First-principles data

formula & space group & case & theory & remark & reciprocal of the direction-averaged inverse hole effective mass [m₀] \\
\hline
ordered AgAl$_{0.5}$Ga$_{0.5}$O$_{2}$ & P$\bar{6}$m2, No. 187 & SL with (m, n) = (2, 2) & PBEsol & doubtful & 1.173 \\
YInF$_{6}$ & Fm$\bar{3}$m, No. 225 & - & HSE06 & doubtful & 3.957 \\